{"compound": "InGaZnO4 in the amorphous phase", "system": "Ga atom (with a share of the trapped electrons; neighbours O at 1.85, 1.86 and 1.93 Å; nearest metal Zn at 2.55 Å; 3.03 Å from the defect) at interstitial H (charge -1; as a hydroxyl; nearest metals Zn at 2.5 Å, Zn at 2.5 Å, Ga at 2.7 Å, In at 2.9 Å and Ga at 3.0 Å)", "method": "r2SCAN", "remark": "such values missed their lab check; a learned potential made the glass; it may ionize in a larger cell; metals trap two of the electrons, and in HSE06 such forms are almost never as stable as charge +1", "C_Q(⁷¹Ga) [MHz]": 13.6, "electric field gradient asymmetry parameter": 0.61}